First-principles data

1. 2H-WTe2 (P63/mmc): rev-vdW-DF2 length of lattice vector a 3.536 angstrom, lattice parameter c 14.11 angstrom
2. hexagonal close-packed La: PBE length of lattice vector a 3.787 angstrom, lattice parameter c 6.068 angstrom, ρ_calc 6.122 g cm⁻³, average nearest-neighbor distance ⟨d_NN⟩ 3.740 angstrom, minimum distance between any two atoms 3.740 angstrom; vs experimental value: La (α, P63/mmc): density = 6.17 g/cm³ (300 K)
3. Li2TiWO6 (R3, #146), substitutional molybdenum impurity at the tungsten site, 1/4 substitution: PBE length of lattice vector a 5.110 angstrom, lattice parameter c 13.72 angstrom, average distance from the dopant site to its 6 nearest neighbors 1.950 angstrom, relative change in volume per atom 0.023 %
4. NiCrO4 (Cmcm, #63), substitutional niobium impurity at the chromium site, 16.7% Nb-doped: PBEsol length of lattice vector a 5.476 angstrom, cell length b 8.113 angstrom, lattice parameter c 6.055 angstrom, average distance from the dopant site to its 4 nearest neighbors 1.845 angstrom, relative change in volume per atom 1.155 %
5. Sb2FeGaO6 (R3, #146): PBE length of lattice vector a 5.652 angstrom, lattice parameter c 14.51 angstrom
6. Pt3In7 (Im-3m, #229), substitutional magnesium impurity at the indium site (4-fold site), 1/28 substitution: PBEsol length of lattice vector a 9.436 angstrom, average distance from the dopant site to its 4 nearest neighbors 2.777 angstrom, relative change in volume per atom -0.385 %
7. Ni2SiGe (Pmc21): PBEsol length of lattice vector a 3.368 angstrom, cell length b 5.660 angstrom, lattice parameter c 5.231 angstrom, ρ_calc 7.264 g cm⁻³, average nearest-neighbor distance ⟨d_NN⟩ 2.292 angstrom, minimum distance between any two atoms 2.268 angstrom
8. trigonal Se, substitutional bromine impurity, 1/27 substitution: PBEsol (remark: doubtful: the k-mesh, or the interpolation on it, may be too coarse) length of lattice vector a 4.019 angstrom, lattice parameter c 5.259 angstrom, average distance from the dopant site to its 2 nearest neighbors 2.829 angstrom, relative change in volume per atom -0.926 %